Calculated properties

[HSE03] Li2 Te2 V1 (No. 115): magnetic moment per atom = 0.60 μ_B/atom
[vdW-DF-C09] FeNi2O3 (P-3m1), +1.6% biaxial strain in the (10-10) plane, other dimensions held (remark: not the ground state): magnetic moment per atom = 1.22 μ_B/atom
[r²SCAN] Ba2VO4 (P21/c): magnetic moment per atom = 0.14 μ_B/atom
[LDA] Fe2 Mn1 Ni3 (No. 123), -0.5% (001) biaxial strain: magnetic moment per atom = 0.97 μ_B/atom
[GGA-PBEsol] Co3 Pt2 Re3 (No. 38): magnetic moment per atom = 0.55 μ_B/atom
[r²SCAN] Hf2 Nb1 O8 V1 (No. 82): magnetic moment per atom = 0.17 μ_B/atom
[r²SCAN] GdLaBr6, sheet: magnetic moment per atom = 0.88 μ_B/atom
[r²SCAN] AgCrSeTe (R3m), at 8 GPa: magnetic moment per atom = 0.75 μ_B/atom